Computed values

- SnClF in Pnma, no. 62: r2SCAN + spin-orbit coupling magnitude of the valence-band spin splitting 0.00 meV, k-linear spin-splitting coefficient of the valence band 0.00 eV Å, spin-orbit-induced spin splitting in the conduction band 0.00 meV, spin-splitting parameter α of the conduction band 0.00 eV Å
- Cd2PdF8 in C2/m, no. 12: r2SCAN + spin-orbit coupling magnitude of the valence-band spin splitting 0.00 meV, k-linear spin-splitting coefficient of the valence band 0.00 eV Å, spin-orbit-induced spin splitting in the conduction band 0.00 meV, spin-splitting parameter α of the conduction band 0.00 eV Å
- K2Si2O5 in Cc, no. 9: r2SCAN + spin-orbit coupling magnitude of the valence-band spin splitting 0.00 meV, spin-orbit-induced spin splitting in the conduction band 0.00 meV
- Na3InSb2 in P21/c, no. 14: r2SCAN + spin-orbit coupling magnitude of the valence-band spin splitting 0.00 meV, k-linear spin-splitting coefficient of the valence band 0.00 eV Å, spin-orbit-induced spin splitting in the conduction band 0.00 meV, spin-splitting parameter α of the conduction band 0.00 eV Å
- C16H18FN in C2, no. 5: r2SCAN + spin-orbit coupling magnitude of the valence-band spin splitting 0.00 meV, spin-orbit-induced spin splitting in the conduction band 0.00 meV
- Sr2YNbO6 in Pn-3, no. 201: r2SCAN + spin-orbit coupling magnitude of the valence-band spin splitting 0.00 meV, k-linear spin-splitting coefficient of the valence band 0.00 eV Å, spin-orbit-induced spin splitting in the conduction band 0.00 meV, spin-splitting parameter α of the conduction band 0.00 eV Å
- NaLi3Th2Se6 in C2/m, no. 12: r2SCAN + spin-orbit coupling magnitude of the valence-band spin splitting 0.00 meV, k-linear spin-splitting coefficient of the valence band 0.00 eV Å, spin-orbit-induced spin splitting in the conduction band 0.00 meV, spin-splitting parameter α of the conduction band 0.00 eV Å
- Fr3KPo2 in P-4m2, no. 115: r2SCAN + spin-orbit coupling magnitude of the valence-band spin splitting 7 meV, k-linear spin-splitting coefficient of the valence band 0.09 eV Å, spin-orbit-induced spin splitting in the conduction band 0.00 meV
- Cs4PbCd3Cl12 in Im-3m: r2SCAN + spin-orbit coupling magnitude of the valence-band spin splitting 0.00 meV, k-linear spin-splitting coefficient of the valence band 0.00 eV Å, spin-orbit-induced spin splitting in the conduction band 0.00 meV, spin-splitting parameter α of the conduction band 0.00 eV Å
- C17H16O3 in P21: r2SCAN + spin-orbit coupling magnitude of the valence-band spin splitting 0.00 meV, spin-orbit-induced spin splitting in the conduction band 0.00 meV
- C26H36Cd2N2S6 in P-1: r2SCAN + spin-orbit coupling magnitude of the valence-band spin splitting 0.00 meV, k-linear spin-splitting coefficient of the valence band 0.00 eV Å, spin-orbit-induced spin splitting in the conduction band 0.00 meV, spin-splitting parameter α of the conduction band 0.00 eV Å
- AgTeO3 in P21/m, no. 11: r2SCAN + spin-orbit coupling magnitude of the valence-band spin splitting 0.00 meV, k-linear spin-splitting coefficient of the valence band 0.00 eV Å, spin-orbit-induced spin splitting in the conduction band 0.00 meV, spin-splitting parameter α of the conduction band 0.00 eV Å
- Li2HfBr6 in P-31c, no. 163: r2SCAN + spin-orbit coupling magnitude of the valence-band spin splitting 0.00 meV, k-linear spin-splitting coefficient of the valence band 0.00 eV Å, spin-orbit-induced spin splitting in the conduction band 0.00 meV, spin-splitting parameter α of the conduction band 0.00 eV Å
- YNbN2 in P63/mmc, no. 194: r2SCAN + spin-orbit coupling magnitude of the valence-band spin splitting 0.00 meV, k-linear spin-splitting coefficient of the valence band 0.00 eV Å, spin-orbit-induced spin splitting in the conduction band 0.00 meV, spin-splitting parameter α of the conduction band 0.00 eV Å
- TlSrSbI6 in P312, no. 149: r2SCAN + spin-orbit coupling magnitude of the valence-band spin splitting 220 meV, k-linear spin-splitting coefficient of the valence band 0.88 eV Å, spin-orbit-induced spin splitting in the conduction band 0.00 meV, spin-splitting parameter α of the conduction band 0.13 eV Å
- GaNpO4(OH)2 in P-1: r2SCAN + spin-orbit coupling magnitude of the valence-band spin splitting 0.00 meV, k-linear spin-splitting coefficient of the valence band 0.00 eV Å, spin-orbit-induced spin splitting in the conduction band 0.00 meV, spin-splitting parameter α of the conduction band 0.00 eV Å
- BaLa2CdO5 in I4/mcm, no. 140: r2SCAN + spin-orbit coupling magnitude of the valence-band spin splitting 0.00 meV, k-linear spin-splitting coefficient of the valence band 0.00 eV Å, spin-orbit-induced spin splitting in the conduction band 0.00 meV, spin-splitting parameter α of the conduction band 0.00 eV Å
- SrSiP2 in C2/c: r2SCAN + spin-orbit coupling magnitude of the valence-band spin splitting 0.00 meV, k-linear spin-splitting coefficient of the valence band 0.00 eV Å, spin-orbit-induced spin splitting in the conduction band 0.00 meV, spin-splitting parameter α of the conduction band 0.00 eV Å
- BiIrS in P213: r2SCAN + spin-orbit coupling magnitude of the valence-band spin splitting 370 meV, spin-orbit-induced spin splitting in the conduction band 33 meV
- PdP2O6 in C2/c, no. 15: r2SCAN + spin-orbit coupling magnitude of the valence-band spin splitting 0.00 meV, k-linear spin-splitting coefficient of the valence band 0.00 eV Å, spin-orbit-induced spin splitting in the conduction band 0.00 meV, spin-splitting parameter α of the conduction band 0.00 eV Å
- Rb2K3S3 in I4/m, no. 87: r2SCAN + spin-orbit coupling magnitude of the valence-band spin splitting 0.00 meV, k-linear spin-splitting coefficient of the valence band 0.00 eV Å, spin-orbit-induced spin splitting in the conduction band 0.00 meV, spin-splitting parameter α of the conduction band 0.00 eV Å
- Y9AlSi3S21 in R3: r2SCAN + spin-orbit coupling magnitude of the valence-band spin splitting 14 meV, k-linear spin-splitting coefficient of the valence band 0.15 eV Å, spin-orbit-induced spin splitting in the conduction band 0.00 meV
- TlYIn2Br6 in R3: r2SCAN + spin-orbit coupling magnitude of the valence-band spin splitting 8 meV, k-linear spin-splitting coefficient of the valence band 0.13 eV Å, spin-orbit-induced spin splitting in the conduction band 140 meV
- Fr2TiTe3O12 in R-3m, no. 166: r2SCAN + spin-orbit coupling magnitude of the valence-band spin splitting 0.00 meV, k-linear spin-splitting coefficient of the valence band 0.00 eV Å, spin-orbit-induced spin splitting in the conduction band 0.00 meV, spin-splitting parameter α of the conduction band 0.00 eV Å
- Ba2ScGaSe5 in Cmc21: r2SCAN + spin-orbit coupling magnitude of the valence-band spin splitting 0.00 meV, spin-orbit-induced spin splitting in the conduction band 0.00 meV, spin-splitting parameter α of the conduction band 0.18 eV Å
- KCoSnO4 in P2/m, no. 10: r2SCAN + spin-orbit coupling magnitude of the valence-band spin splitting 0.00 meV, k-linear spin-splitting coefficient of the valence band 0.00 eV Å, spin-orbit-induced spin splitting in the conduction band 0.00 meV, spin-splitting parameter α of the conduction band 0.00 eV Å
- Ra5SrO6 in C2/m, no. 12: r2SCAN + spin-orbit coupling magnitude of the valence-band spin splitting 0.00 meV, k-linear spin-splitting coefficient of the valence band 0.00 eV Å, spin-orbit-induced spin splitting in the conduction band 0.00 meV, spin-splitting parameter α of the conduction band 0.00 eV Å
- La2AgCuO2S2 in P-4m2, no. 115: r2SCAN + spin-orbit coupling magnitude of the valence-band spin splitting 0.00 meV, spin-orbit-induced spin splitting in the conduction band 0.00 meV
- Ba6Bi2SbP in P21/c, no. 14: r2SCAN + spin-orbit coupling magnitude of the valence-band spin splitting 0.00 meV, k-linear spin-splitting coefficient of the valence band 0.00 eV Å, spin-orbit-induced spin splitting in the conduction band 0.00 meV, spin-splitting parameter α of the conduction band 0.00 eV Å
- K3InAs2 in Ibam: r2SCAN + spin-orbit coupling magnitude of the valence-band spin splitting 0.00 meV, k-linear spin-splitting coefficient of the valence band 0.00 eV Å, spin-orbit-induced spin splitting in the conduction band 0.00 meV, spin-splitting parameter α of the conduction band 0.00 eV Å
- K2BaCeO4 in P2/m: r2SCAN + spin-orbit coupling magnitude of the valence-band spin splitting 0.00 meV, k-linear spin-splitting coefficient of the valence band 0.00 eV Å, spin-orbit-induced spin splitting in the conduction band 0.00 meV, spin-splitting parameter α of the conduction band 0.00 eV Å
- C11H7N in P21, no. 4: r2SCAN + spin-orbit coupling magnitude of the valence-band spin splitting 0.00 meV, spin-orbit-induced spin splitting in the conduction band 0.00 meV